When the gas-phase reaction VCl3(OEt) → VCl3 + OEt is calculated with PBE0-D3(BJ), the reactant V-O distance to the leaving group is 1.707 angstrom, the total Wiberg-Mayer bond order to the dissociating ligand is 1.17, the relaxed force constant of the bond that breaks is 457 N/m, the sum of Bader atomic charges over the leaving ligand in the reactant is -0.38 e and the D<sub>e</sub> to unrelaxed fragments is 357 kJ/mol.